First-principles data

TiSnS4, 2D sheet / DFT-PBEsol / mean nearest-neighbor separation: 2.460 Å / z_max − z_min of the atomic positions: 2.897 Å / a: 3.506 Å / cell length b: 6.194 Å / average nearest-neighbor distance at the 6-coordinate Ti site: 2.444 Å
Ta2WMoS8 in Cm, +2.4% biaxial strain in the (001) plane, other dimensions held / r2SCAN+D3(BJ) / mean nearest-neighbor separation: 2.429 Å / minimum first-shell coordination distance d_min of W: 2.411 Å / maximum first-shell W–neighbour separation r_max: 2.437 Å
Ti7Ag3Al4 in P4mm, on the lattice of Ti7Cu3Al4 / DFT-PBE / mean nearest-neighbor separation: 2.758 Å / average nearest-neighbor distance at the 12-coordinate Ag site: 2.825 Å
Tl4PbTe3 in #140, (001) plane strained biaxially by +2.25%, remaining dimensions unchanged / DFT-r2SCAN / mean nearest-neighbor separation: 3.236 Å / minimum first-shell coordination distance d_min of Tl: 3.205 Å / maximum first-shell Tl–neighbour separation r_max: 3.787 Å
RbCdF3 in Pm-3m, on the lattice of RbMnF3 / DFT-PBEsol / mean nearest-neighbor separation: 2.278 Å / average nearest-neighbor distance at the 6-coordinate Cd site: 2.104 Å
WVO4 in #65, +1% [010] uniaxial strain, lateral dimensions fixed / DFT-PBE / mean nearest-neighbor separation: 1.976 Å / minimum first-shell coordination distance d_min of O: 1.942 Å / maximum first-shell O–neighbour separation r_max: 2.030 Å
LiFeP in #129, +4.5% [110] uniaxial strain, lateral dimensions fixed / DFT-PBEsol / mean nearest-neighbor separation: 2.363 Å / minimum first-shell coordination distance d_min of Fe: 2.212 Å / maximum first-shell Fe–neighbour separation r_max: 2.212 Å
TaVO5 in Pmn21, +1.6% biaxial strain in the (010) plane, other dimensions held / DFT-PBE / mean nearest-neighbor separation: 1.799 Å / minimum first-shell coordination distance d_min of O: 1.601 Å / maximum first-shell O–neighbour separation r_max: 2.168 Å